a-SiO$_{2}$ slab with 4.1 surface OH per nm², reaction O-[C2H6ClSi]* + Hf(NMe2)4 → O-Hf(NMe2)3* + [C2H6ClSi]NMe2 (Hf(NMe2)4 = tetrakis(dimethylamido)hafnium) at a full inhibitor layer of dichlorodimethylsilane (bound by SiMe2Cl2 + H* → SiC2H6Cl* + HCl; 2.8 per nm²), less one molecule per cell,, 1.45 nm² cell by ωB97M-V//r2SCAN+rVV10 (remark: not checked against measurements; one patch of a glass that a learned potential made; the slab has a lower form) -> ΔE, separated reactants → adsorbed products -0.91 eV, ΔE, separated reactants → separated products -0.80 eV
decomposition of the PH adsorbate to H and P adatoms on mixed Al/Co-terminated CoAl(110) by optB88-vdW//rev-vdW-DF2 (remark: not checked against measurements) -> energy change of the surface reaction, each species adsorbed on its own -0.69 eV
CH$_{3}$CHC(O)CHCHCHCH* + O* → CH$_{3}$CHC(O)CHCHCHC* + OH* step on the (111) surface of Rh by rev-vdW-DF2 (remark: not checked against measurements) -> energy change of the surface reaction, each species adsorbed on its own 0.19 eV
reaction Co(tmeda)Cl2* → Co(tmeda)Cl* + Cl* on Co/Si-terminated CoSi(100), tmeda: tetramethylethylenediamine by r2SCAN+rVV10//rev-vdW-DF2 (remark: this method puts whole depositions too far uphill; the energy of spin polarization is rev-vdW-DF2's; the slab's lower magnetic state isn't used) -> energy change of the surface reaction, each species adsorbed on its own 0.25 eV
CNH* -> CN* + H* on IrSi(011) with Si termination, in the b < a < c setting by r2SCAN+rVV10//rev-vdW-DF2 (remark: not checked against measurements) -> energy change of the surface reaction, each species adsorbed on its own 0.25 eV
NH$_{2}$* + O* → NH* + OH* over the Ni-terminated δ-Ni$_{2}$Si (100) surface (cell axes b < a < c) by rev-vdW-DF2 (remark: not checked against measurements) -> energy change of the surface reaction, each species adsorbed on its own 0.49 eV
elementary step *OH → *H + *O on Cu(111) by r2SCAN+rVV10//rev-vdW-DF2 (remark: not checked against measurements) -> energy change of the surface reaction, each species adsorbed on its own 0.50 eV
the reaction Al(N(CH3)2)2F* → Al(N(CH3)2)2* + F* on Al-terminated Al3Ta(110) by optB88-vdW//rev-vdW-DF2 (remark: this method puts whole depositions too far uphill) -> energy change of the surface reaction, each species adsorbed on its own 0.81 eV
dissociation of adsorbed CH$_{2}$CHCH(CH$_{2}$)O into adsorbed CH$_{2}$CHCHCH$_{2}$ and O on Mo(110) by rev-vdW-DF2 (remark: not checked against measurements) -> energy change of the surface reaction, each species adsorbed on its own -1.90 eV
reaction Ir(acac)(CO)2* → Ir(acac)(CO)* + CO* on Al/Ir-terminated IrAl(110), acac: acetylacetonate by r2SCAN+rVV10//rev-vdW-DF2 (remark: this method puts whole depositions too far uphill) -> energy change of the surface reaction, each species adsorbed on its own -0.71 eV
the reaction C2H5* → CH3* + CH2* on Ru/Si-terminated CsCl-type RuSi(110) by r2SCAN+rVV10//rev-vdW-DF2 (remark: not checked against measurements) -> energy change of the surface reaction, each species adsorbed on its own 0.60 eV
HI* + O* → OH* + I* on an Si-terminated NiSi$_{2}$(111) slab by r2SCAN+rVV10//rev-vdW-DF2 (remark: not checked against measurements) -> energy change of the surface reaction, each species adsorbed on its own -2.50 eV
CH$_{2}$C(CH$_{2}$)CH$_{2}$O* → TMM* + O* on the Ru(0001) surface, tmm: trimethylenemethane by RPBE//rev-vdW-DF2 (remark: not checked against measurements) -> energy change of the surface reaction, each species adsorbed on its own -1.31 eV
decomposition of adsorbed Al(CH$_{3}$CH(CH$_{2}$)CH$_{3}$)2I to adsorbed Al(CH$_{3}$CH(CH$_{2}$)CH$_{3}$)I and adsorbed CH$_{3}$CH(CH$_{2}$)CH$_{3}$ on the Al-terminated (110) surface of γ-TiAl by optB88-vdW//rev-vdW-DF2 (remark: this method puts whole depositions too far uphill) -> energy change of the surface reaction, each species adsorbed on its own -0.18 eV
bare W(110) slab, reaction HfCl4 → HfCl3* + Cl* at a full inhibitor layer of dichlorodimethylsilane (bound by SiMe2Cl2 → SiC2H6* + 2 Cl*; 2.0 per nm²), less one molecule per cell,, 1.48 nm² cell by r2SCAN+rVV10 (remark: not checked against measurements; the inhibitors move aside, over an unknown barrier) -> ΔE, separated reactants → adsorbed products -2.76 eV
surface reaction Mo(NH$_{3}$)F$_{2}$(ads) → MoF$_{2}$(ads) + NH$_{3}$(ads) on Mo/N-terminated β-Mo$_{2}$N(001) by rev-vdW-DF2 (remark: this method puts whole depositions too far uphill; the program warned about an electronic state) -> energy change of the surface reaction, each species adsorbed on its own -0.03 eV
amorphous Si$_{3}$N$_{4}$ film surface with NH$_{2}$ and NH site densities of 4.3 and 4.3 nm⁻², respectively, reaction N-H* + Ru(tmm)(CO)3 → N-Ru(CO)3(tmm·H)* (Ru(tmm)(CO)3 = tricarbonyl(trimethylenemethane)ruthenium), 1.16 nm² cell by r2SCAN+rVV10 (remark: not checked against measurements; its edge-sharing tetrahedra may be unusually reactive; one patch of a glass that a learned potential made; the reference surface relaxed to a lower form; the slab has a lower form) -> ΔE, separated reactants → adsorbed products -0.34 eV
dissociation of adsorbed Ir(CH$_{2}$CHCH$_{2}$)$_{2}$ into adsorbed Ir(CH$_{2}$CHCH$_{2}$)(CH$_{2}$CCH$_{2}$) and H on Ir(211) by r2SCAN+rVV10//rev-vdW-DF2 (remark: this method puts whole depositions too far uphill) -> energy change of the surface reaction, each species adsorbed on its own -0.50 eV
amorphous WO$_{3}$ surface bearing 4.1 OH groups per square nanometer, a model of the native oxide on W metal, reaction O-H* + HfCpCl3 → O-HfCl3* + CpH (HfCpCl3 = trichloro(cyclopentadienyl)hafnium), 1.46 nm² cell by r2SCAN+rVV10 (remark: not checked against measurements; one patch of a glass that a learned potential made) -> ΔE, separated reactants → adsorbed products -1.18 eV, ΔE, separated reactants → separated products -0.62 eV, E$_{des}$ of the gaseous product 0.56 eV
reaction cyclo[CH(SiH$_{2}$)CHCHCHCH]* → (Cp)* + SiH$_{2}$* on Si-terminated CoSi$_{2}$(111) by optB88-vdW//rev-vdW-DF2 (remark: not checked against measurements) -> energy change of the surface reaction, each species adsorbed on its own -0.15 eV
the reaction AlHCl2* → AlHCl* + Cl* on Al-terminated RuAl(100) by r2SCAN+rVV10//rev-vdW-DF2 (remark: this method puts whole depositions too far uphill) -> energy change of the surface reaction, each species adsorbed on its own 0.71 eV
fluorinated rutile TiO2(110), with 5.2 terminal F and 5.2 bridging F per nm², etch step *TiF2 + *O + HF(g) + HF(g) → *TiF2-F + *O-H + HF(g) (HF splitting its H-F bond over TiF2 and O, with a second HF as the proton's relay), at a site where one Ti atom starts bonded to O at 1.86, O at 1.90, O at 1.90, O at 2.02, F at 1.97, F at 1.97 Å, 1.15 nm² cell by RPBE//r2SCAN+rVV10 (remark: not checked against measurements; other bonds change too; sensitive to the slab's thickness; the surface is metastable, as it has a lower form) -> ΔE$_{rxn}$ (separated reactants → separated products, most favourable site found) -1.22 eV
dissociation of adsorbed P2 into 2 P adatoms on the Si-terminated NbSi$_{2}$(10-12) surface by optB88-vdW//rev-vdW-DF2 (remark: not checked against measurements; the surface itself rearranges) -> energy change of the surface reaction, each species adsorbed on its own -0.12 eV
a-Si$_{2}$N$_{2}$O with coverages of 1.7 nm⁻² for NH$_{2}$, 3.4 nm⁻² for OH and 3.4 nm⁻² for NH, etch step (*NH)2(*O)Si(OH) + HF(g) + H2O(g) → (*NH)(*O)SiF(OH) + *NH2 + H2O(g) (HF breaking the Si-N back bond, with H2O as the proton's relay), at the Si that starts bonded to O at 1.62, O at 1.66, N at 1.70 and N at 1.73 Å, whose 1.73 Å bond breaks, 1.18 nm² cell by rev-vdW-DF2//r2SCAN+rVV10 (remark: not checked against measurements; its edge-sharing tetrahedra may be unusually reactive; one patch of a glass that a learned potential made; one site of one small amorphous model; the surface is metastable, as it has a lower form) -> E(separated products) − E(separated reactants) -1.00 eV, reaction energy from separated reactants to adsorbed products -1.67 eV, desorption energy E$_{des}$ of the volatile product 0.68 eV
a-HfO$_{2}$ slab with 6.7 surface OH per nm², reaction Hf(NMe2)4 → HfC8H24N4(H)* (in which the surface's O-H bond parts, with what it took from the surface in brackets; Hf(NMe2)4 = tetrakis(dimethylamido)hafnium) at a full inhibitor layer of 3-hexyne (bound by hexyne + H* → C6H11*; 2.5 per nm²), less one molecule per cell,, 1.19 nm² cell by ωB97M-V//r2SCAN+rVV10 (remark: not checked against measurements; one patch of a glass that a learned potential made) -> ΔE, separated reactants → adsorbed products -1.94 eV
a-MoO$_{3}$ with 4.1 OH/nm² (Mo native oxide model), reaction RuO4 → RuO4 (which only trades O with the surface, and is left with no bond to it), 1.46 nm² cell by rev-vdW-DF2//r2SCAN+rVV10 (remark: not checked against measurements; a product has no bond to the surface, and might desorb; one patch of a glass that a learned potential made) -> ΔE, separated reactants → adsorbed products -0.35 eV
clean TiSi$_{2}$(001) with the C54 structure, reaction H2 → H* + H*, 1.57 nm² cell by optB88-vdW//r2SCAN+rVV10 (remark: not checked against measurements; the slab has a lower form) -> ΔE, separated reactants → adsorbed products -0.41 eV
Rh(CH$_{2}$CHCH$_{2}$)$_{2}$* -> Rh(CH$_{2}$CHCH$_{2}$)(CH$_{2}$CCH$_{2}$)* + H* on RhSi(011) with the MnP structure, Si-terminated, in the b < a < c setting by optB88-vdW//rev-vdW-DF2 (remark: this method puts whole depositions too far uphill) -> energy change of the surface reaction, each species adsorbed on its own -0.01 eV
hydroxylated m-ZrO$_{2}$(-111) with 4.5 bridging OH/nm², reaction O-H* + HfCl4 → O-HfCl3* + HCl at a full inhibitor layer of butylphosphonic acid (bound by BuPO3H2 + OH* → PC4H10O3* + H2O; 4.5 per nm²), less one molecule per cell,, 1.33 nm² cell by optB88-vdW//r2SCAN+rVV10 (remark: not checked against measurements; other bonds change too; the reference layer relaxed to a lower form) -> ΔE, separated reactants → adsorbed products 0.00 eV
Si(100)-(2×1), with one H on each dimer atom, etch step (*Si)2(*SiH)SiCl + Cl(g) → Si-Cl-Si, with the radical bridging the two atoms whose bond has parted (Cl• breaking the Si-Si dimer bond), 1.18 nm² cell by r2SCAN+rVV10 (remark: not checked against measurements; the product isn't quite the equation's; without the halogen atom's spin-orbit coupling) -> reaction energy relative to the separated reactants, at the most favorable site found -1.90 eV
decomposition of surface-bound CH$_{3}$C(C)CH to surface-bound CH$_{3}$CC and CH on silicon-terminated Mo$_{5}$Si$_{3}$(110) by r2SCAN+rVV10//rev-vdW-DF2 (remark: not checked against measurements) -> energy change of the surface reaction, each species adsorbed on its own -0.02 eV
reaction CoO(Cp)* → CoO* + (Cp)* on Co(0001) by RPBE//rev-vdW-DF2 (remark: this method puts whole depositions too far uphill) -> energy change of the surface reaction, each species adsorbed on its own 0.97 eV